Calculated properties

crystal; symmetry; case; method; remark; result
AgCo2F8Ga; Cmmm; Zn at the Ag position, 1 in 4; PBEsol; "not the ground state; doubtful: the cell isn't fully relaxed"; "net magnetic moment of the simulation cell (spin only) 23 μB; maximum spin magnetic moment on a single atom 2.512 μB"
Cl6CrRbV; -; (11-20) film, about 9 Å thick, with F for the outermost Cl; PBEsol; doubtful: the cells may differ in a second way, such as a distortion that only some of them made, so their differences needn't come from the stated change; IP 4.1 eV
Ag2S2SnTe; Cmc21; (100) surface plane, 6.1 Å film; LDA; -; CBM depth below vacuum 4.3 eV
In2GeSTe2; I4mm; (110) surface, 11.8 Å film; PET-OMAD-S (machine-learned potential); -; surface formation energy 0.2 J/m^2
HfV3N4; Pm-3m; -; HSE06; doubtful: it includes the strain energy of another functional's geometry; mixing energy relative to HfN and VN in the Fm-3m structure 81.47 meV atom⁻¹
Pb4SnSe2Te3; I4mm; (100) surface, 8.9 Å film; HSE06; -; surface formation energy 0.2 J/m^2
Hf3S5Se3Zr; P3m1; vanadium at the Hf position (site 2 of 3), 1 in 9; r2SCAN+D3(BJ)-ATM; -; substitution energy 3.1 eV
ilmenite-type CuVO3; R-3; Zr substituting for Cu, 1 in 8; r2SCAN+D3(BJ)-ATM; -; "net magnetic moment of the simulation cell (spin only) 3 μB; maximum spin magnetic moment on a single atom 0.770 μB"
Ba2O4V; P21/c; -; r2SCAN+D3(BJ)-ATM; -; maximum spin magnetic moment on a single atom 0.725 μB
CuRh3; R-3m; -; r2SCAN; -; atomic volume 13 Å³/atom
FrLiWO4; I-4; neutral Li vacancy, 28-atom cell; HSE06; -; "computed maximum bandgap in the neighbourhood of the Fermi energy 5.685 eV; computed E_gap (HOMO-LUMO) 0.000 eV; net magnetic moment of the simulation cell (spin only) 1 μB; maximum spin magnetic moment on a single atom 0.110 μB"
V2MoAu; P4/nmm; -; PET-OMat-S (machine-learned potential); -; "Voigt–Reuss–Hill shear modulus 51.00 GPa; E_VRH 139.6 GPa; C11 281.1 GPa; C12 131.1 GPa; C13 136.8 GPa; C33 230.6 GPa"
AgCa2Si3; Fmmm; Pt at the Ag position, 1 in 4; r2SCAN; -; "lattice constant a 8.261 Å; b-axis length 8.630 Å; lattice parameter c 14.31 Å; average bond length at the dopant site (3 nearest neighbors) 2.370 Å; change in cell volume per atom -0.975 %"
As3Be4Rb; P4/mmm; neutral vacancy on the Be sublattice, 32-atom cell, from the pure elements; HSE06; doubtful: it includes the strain energy of another functional's geometry; defect formation enthalpy ΔH_f 1.4 eV
SnGe5; Pmm2; Sb substituting for Ge (site 4 of 7), 1 in 20; r2SCAN; -; substitution energy 0.8 eV
As4S4Si3Sn; P1; -; rev-vdW-DF2; -; computed band gap 0.9 eV
Cl6SbSe11; P1; middle pair; HSE06+D3(BJ); doubtful: it includes the strain energy of another functional's geometry; pair interaction energy (negative = attractive) 0.004 eV
Y3Rh2; R-3; neutral N interstitial, 30-atom cell; HSE06; -; electronic density of states near the Fermi level (within about 0.4 eV) 0.457 states/eV per atom
O4WZn; P21/c; (010) surface plane, 4.7 Å film; HISS; -; computed smallest direct gap 5.316 eV
C40 Si2Ti; -; -; LDA; -; electronic density of states near the Fermi level (within about 0.4 eV) 0.434 states/eV per atom
Al3Cu2Ni2; R3m; (11-20) surface plane, 5.4 Å film; r2SCAN+rVV10; doubtful: it includes the strain energy of another functional's geometry; surface formation energy 1.7 J/m^2
Mg2Ir2Si; P4/mbm; -; PBEsol; -; electronic density of states near the Fermi level (within about 0.4 eV) 0.422 states/eV per atom
SrCaMgP2; Cmc21; -; PET-OMAD-S (machine-learned potential); without LO-TO splitting; highest phonon wavenumber at q = 0 (without LO–TO splitting) 346 cm-1
Al4C6HfZr2; R-3m; -; optPBE-vdW; doubtful; electronic density of states near the Fermi level (within about 0.4 eV) 0.139 states/eV per atom